C15 TaV2 in Fd-3m
functional: PBE
DOS within ~0.2 eV of E_F: 1.343 states/eV per atom

tetragonal zirconium dihydride
functional: PBEsol
DOS within ~0.2 eV of E_F: 0.198 states/eV per atom
average v_F: 4.430 10⁵ m/s
directionally averaged bare plasma frequency: 3.754 eV
Drude plasma frequency for light polarized in the basal plane: 3.687 eV
c-axis Drude plasma frequency: 3.884 eV
product of resistivity and electron mean free path, averaged over directions: 19.12 10⁻¹⁶ Ω m²

AgAl₃ in I4/mmm, #139, constrained to the CuAl₃ lattice
functional: PBE
DOS within ~0.2 eV of E_F: 0.320 states/eV per atom
average v_F: 13.06 10⁵ m/s

shandite Ni₃Sn₂S₂
functional: r²SCAN
DOS within ~0.2 eV of E_F: 0.437 states/eV per atom

alpha-nickel(II) sulfide, under uniaxial strain of -0.8% in the [11̄00] direction
functional: r²SCAN
DOS within ~0.2 eV of E_F: 0.641 states/eV per atom
directionally averaged bare plasma frequency: 4.489 eV
product of resistivity and electron mean free path, averaged over directions: 10.98 10⁻¹⁶ Ω m²
E_strain: 0.164 meV atom⁻¹
uniaxial tensile stress (negative in compression): -0.555 GPa

NaHg2 in P6/mmm
functional: LDA
DOS within ~0.2 eV of E_F: 0.301 states/eV per atom
average v_F: 10.33 10⁵ m/s

Pd₂CuIn in P6̄m2, #187
functional: PBE
DOS within ~0.2 eV of E_F: 0.421 states/eV per atom
average v_F: 6.158 10⁵ m/s

Ti2VC3 in I4/mmm
functional: LDA
DOS within ~0.2 eV of E_F: 0.346 states/eV per atom
Hill shear modulus: 213.1 GPa
polycrystalline Young's modulus (Hill): 517.4 GPa
C11: 565.8 GPa
C12: 202.4 GPa
C13: 132.6 GPa

L12 MgAg₃ in Pm3̄m, #221, (001) in-plane biaxial strain of -1.6%
functional: PBE
DOS within ~0.2 eV of E_F: 0.282 states/eV per atom
average v_F: 12.22 10⁵ m/s
avg. in-plane stress (+ = tension): -0.939 GPa

Hf3ZrN4 in P-6m2
functional: LDA
DOS within ~0.2 eV of E_F: 0.260 states/eV per atom

Li₂CuSn in F4̄3m, #216
functional: LDA
DOS within ~0.2 eV of E_F: 0.245 states/eV per atom
average v_F: 10.29 10⁵ m/s

SrMg₂Si₂ in P3̄m1, #164
functional: PBEsol
DOS within ~0.2 eV of E_F: 0.923 states/eV per atom
C11: 51.98 GPa
C12: 43.40 GPa
C13: 35.45 GPa
C33: 50.33 GPa
C44: 22.64 GPa